Computed values

formula & space group & system & method & remark & calculated band gap [eV] \\
\hline
CaLaMg4Cu4 & P-1 & on the lattice of CaScMg4Cu4 & PBEsol & - & 0.0 \\
AgCdAlTe3 & Cm & -0.8% biaxial strain in the (001) plane & GW (G0W0 from HSE06) & - & 1.6 \\
TiCoNiAl & P42/mmc & - & r²SCAN & - & 0.0 \\
HfNbCoSi2 & C2/m & -1.5% biaxial strain in the (010) plane & HSE06 & - & 0.0 \\
carbon diselenide & R-3c & - & PBEsol & - & 2.1 \\
GdO2 & Fm-3m & - & HSE06 & - & 0.0 \\
WTi3Se8 & P-6m2 & - & r2SCAN+D3(BJ) & - & 0.0 \\
Co2AuCu2In & P3m1 & at 4 GPa & r²SCAN & - & 0.0 \\
ReSTe & P63mc & - & PBEsol & - & 0.0 \\
Ga3AlNP3 & Pmm2 & on the lattice of Ga3AlNAs3 & r²SCAN & - & 0.8 \\
HgInGa4Te8 & P-42m & - & LDA & - & 0.0 \\
Hf4VCrN4 & Cm & - & PBEsol & - & 0.0 \\
In3AlP3As & Pm & on the lattice of In3AlP3Sb & HSE03 & - & 1.0 \\
Mn2RuGa & P4/mmm & - & r2SCAN+SOC & not the ground state & 0.0 \\
CrAg4 & P-1 & on the lattice of CrPt4 & BEEF-vdW & - & 0.0 \\
Fe2CoNi & P4/mmm & -1.5% biaxial strain in the (110) plane & LDA (VWN) & - & 0.0 \\